1. SbRuO3 in Pm-3m: DFT (r2SCAN) (remark: doubtful) net magnetic moment 0.2 μB per atom
2. Cr₂AgS₄ in Fd3̄m, parallel spin alignment: AM05 net magnetic moment 0.7 μB per atom
3. Ir₂CoZn in C2/m, spin spiral, turn angle 120°: DFT (PBEsol) net magnetic moment 0.0 μB per atom
4. VCu₅ in Cmmm: DFT (PBEsol) net magnetic moment 0.4 μB per atom
5. Mn₃PtPdNi₇ in Pmmm, at p = 3 GPa: DFT (PBEsol) net magnetic moment 1.2 μB per atom
6. Cr₃Pt₇ in C2/m: hybrid DFT (HSE06) net magnetic moment 1.0 μB per atom [measured: Cr0.3Pt0.7 (phase not stated): saturation moment per atom = 0.52 μB (20 K, ordered alloy)]
7. VRhCoNi in Pmmm, at the lattice parameters of VRhCoPt: MS-PBEl (remark: doubtful) net magnetic moment 0.2 μB per atom
8. ScAgCu₂F₈ in I4̄, +3.6% biaxial (001) strain at constant perpendicular cell length: DFT (r2SCAN) net magnetic moment 0.2 μB per atom
9. RbCrSe₂O₈ in P3̄, at the lattice parameters of RbCrS₂O₈: hybrid DFT (HSE06) net magnetic moment 0.2 μB per atom
10. Mn4Pt2Pd2CoNi3 in I4mm: r²SCAN-L net magnetic moment 1.6 μB per atom
11. Gd₆TaO₁₂ in R3̄: DFT (r2SCAN) net magnetic moment 2.2 μB per atom
12. Hf2Cr3Fe in R-3m: DFT (r2SCAN) net magnetic moment 0.3 μB per atom